Q: What does HSEsol give for TiPdSi (P6$_3$mc, no. 186)?
A: The density of states within about 0.2 eV of the Fermi level is 0.264 states/eV per atom.

Task: estimate the optB88-vdW result for TiW6Ga (Amm2) (remark: doubtful: the average over energy may be far from the value at the Fermi level itself, and can even change the other way).
Answer: density of states within about 0.2 eV of the Fermi level 0.759 states/eV per atom

Q: What does HSE06 give for SnSiP$_2$ (I-42d, no. 122)?
A: The density of states within about 0.2 eV of the Fermi level is 0.038 states/eV per atom.

Q: What does SCAN+rVV10 give for MoPt2Al (P4/mmm)?
A: The density of states within about 0.2 eV of the Fermi level is 0.641 states/eV per atom and the mean Fermi velocity is 4.644 10⁵ m/s.